Calculated properties

Q: What does DFT (PBEsol) give for Al2TaRu3 in P4/mmm?
A: The density of states N(E) averaged over approximately E_F ± 0.2 eV is 0.357 states/eV per atom, the G_VRH is 123.8 GPa, the Hill-averaged Young's modulus is 316.3 GPa, the single-crystal elastic constant C11 is 429.7 GPa, the single-crystal elastic constant C12 is 142.7 GPa and the single-crystal elastic constant C13 is 145.0 GPa.